First-principles data

| Crystal | Case | Functional | Remark | Hafnium 4f7/2 core-electron binding energy shift (ΔCEBE) from the same level in the substrate [eV] |
|---|---|---|---|---|
| clean monoclinic HfO$_{2}$(-111) slab | surface Hf atom (bonded to 6 O, and to F of the adsorbate; 1.3 Å below the adsorbate-free surface's top heavy atom; one of 4 alike) beside the adsorbed product of the step WF6 → WF5* + F*, coverage 0.76 per nm² | PBEsol ΔSCF on r2SCAN+rVV10 geometries | its lab check passed, but had no case like this; the product may have lower forms; less sure for a transition metal in a compound | 0.17 |